Task: estimate the r²SCAN result for Sn4O3Se3Te2 (Pm).
Answer: electronic DOS in a window of about ±0.4 eV centered on the Fermi energy 0.192 states/eV per atom

Task: estimate the HSE result for the NiRuSc₂ (110) surface (P4/mmm) (13.5 Å slab).
Answer: calculated band gap 0.00 eV